When TaV5C3 (C2/m) is calculated with r2SCAN, the average net Bader charge per Ta atom is 1.05 e, the average net Bader charge per V atom is 1.03 e and the average net Bader charge per C atom is -2.07 e.

When Mg6In12Ga (R-3) is calculated with r2SCAN, the magnitude of CQ(Ga) is 24.8 MHz and the highest zero-field quadrupole resonance frequency of the Ga nuclei is 12.4 MHz.

When Ca2Ag3Au2 (C2/m) is calculated with r2SCAN, the unscreened Drude plasma energy is 5.11 eV, the lowest principal unscreened plasma frequency is 4.91 eV, the lowest volume plasmon energy Ep is 8.24 eV, the plasmonic FOM (−Re ε/Im ε) at 633 nm is 0.87, the total solar absorptance of an opaque surface is 31 % and the visible transmittance T_vis at a film thickness of 10 nm is 39 %.

We ran HSE06 on Ag3Ni3PdO8 (C2/m) and found that its calculated smallest direct gap is 1.08 eV.

When Mn2Zn (Cmcm) is calculated with r2SCAN, the dNN(Mn–Mn) is 2.63 angstrom and the nearest-neighbour bond length d(Mn–Zn) is 2.64 angstrom.

We ran r2SCAN on ZrTiRu (P4/nmm) and found that its wavelength of the reflectance dip is 420 nm and its minimum reflectance of the dip is 53 %.

When Zn3BeTe4 (I-42m) is calculated with r2SCAN+rVV10 shifted to the HSE06 gap, the index of refraction at 589 nm for light polarized perpendicular to the c-axis is 2.93 and the index of refraction along c at a wavelength of 589 nm is 2.92.

We ran r2SCAN+U on Ca4Mn4O11 (P21) and found that its E_form is -2.56 eV per atom.